DFT results

| compound | symmetry | functional | remark | result |
|---|---|---|---|---|
| LaCr2SiGeC | P4mm | DFT (r2SCAN) | doubtful: it includes the strain energy of another functional's geometry | formation energy referenced to the P4/mmm phases of LaCr2Si2C and LaCr2Ge2C 2.935 meV per atom |
| La2Cr4SiGe3C2 | I4mm | MACE-MPA-0 (machine-learned potential) | - | formation energy referenced to the P4/mmm phases of LaCr2Si2C and LaCr2Ge2C 2.185 meV per atom |
| La2Cr4Si3GeC2 | I4mm | DFT (PBEsol) | - | formation energy referenced to the P4/mmm phases of LaCr2Si2C and LaCr2Ge2C -0.123 meV per atom; Poisson's ratio (Voigt–Reuss–Hill average) 0.196; polycrystalline longitudinal sound velocity 7.057 km/s; aggregate shear-wave velocity VS 4.338 km/s; θD from elastic constants 587.4 K |